metal-ferroelectric-metal stack of (001)-oriented P4mm PbTiO<sub>3</sub> and Ir(001) electrodes at zero bias, 16 cation planes, lower termination TiO<sub>2</sub>, upper termination PbO, face-centered cubic Ir epitaxially strained to the film, no intermixing, single domain | RPBE on r²SCAN+rVV10 geometries (remark: not checked against measurements) | net energy change on reversing the polarization from down to up -2.38 J/m^2
shorted FeCAP made of (001)-oriented Pca21 Hf<sub>0.5</sub>Zr<sub>0.5</sub>O<sub>2</sub> and W(110) electrodes, 8 cation planes thick, ordered alloy, bcc W strained to fit the film, abrupt single-domain model, polarization counted from cubic fluorite, with V in place of all the outermost cations and 1/2 O added for each outermost cation at its top interface | RPBE on r²SCAN+rVV10 geometries (remark: not checked against measurements; an energy is sensitive to spin) | net energy change on reversing the polarization from down to up -0.33 J/m^2
polar Pca2_1 ZrO<sub>2</sub>(001) slab between the Ti faces of two TiN(111) electrodes shorted together, 8 cation planes thick, rock-salt TiN strained to fit the film, abrupt single-domain model, polarization counted from cubic fluorite, with 1/2 H added for each outermost cation at its top interface | r²SCAN+rVV10 (remark: not checked against measurements) | net energy change on reversing the polarization from down to up -0.14 J/m^2 | first-order estimate of the voltage applied to the top electrode for equal stability of both polarities 0.14 V
a shorted capacitor of wurtzite Al0.67Sc0.33N (0001) between Ru(0001) electrodes, 8 cation planes thick, ordered alloy with zigzag chains of the rarer cation, hcp Ru strained to fit the film, abrupt single-domain model, with 1/3 N added for each outermost cation at its top interface | PBEsol with a finer k-mesh on r²SCAN+rVV10 geometries (remark: not checked against measurements) | net energy change on reversing the polarization from down to up -1.10 J/m^2
w-Al<sub>0.67</sub>Sc<sub>0.33</sub>N(0001) capacitor (Mo(110) electrodes, shorted, V = 0), 8 cation planes thick, ordered alloy with zigzag chains of the rarer cation, bcc Mo strained to fit the film, single domain, with Ti in place of the metal of the electrode's first plane at its top interface | r²SCAN+rVV10 (remark: not checked against measurements; an interface reacted; an energy is sensitive to the k-mesh) | net energy change on reversing the polarization from down to up 0.99 J/m^2
shorted FeCAP made of (001)-oriented Pca21 HfO<sub>2</sub> and Mo(110) electrodes, 8 cation planes thick, bcc Mo strained to fit the film, abrupt single-domain model, polarization counted from cubic fluorite, with 1/2 O added for each outermost cation at its top interface | PBEsol with a finer k-mesh on r²SCAN+rVV10 geometries (remark: not checked against measurements) | net energy change on reversing the polarization from down to up -0.01 J/m^2
w-Al<sub>0.67</sub>Sc<sub>0.33</sub>N(0001) capacitor (Pt(111) electrodes, shorted, V = 0), 8 cation planes thick, ordered alloy with zigzag chains of the rarer cation, fcc Pt strained to fit the film, abrupt single-domain model, with Al in place of the metal of the electrode's first plane at its top interface | PBEsol with a finer k-mesh on r²SCAN+rVV10 geometries (remark: not checked against measurements; an electrode reconstructed) | net energy change on reversing the polarization from down to up 3.67 J/m^2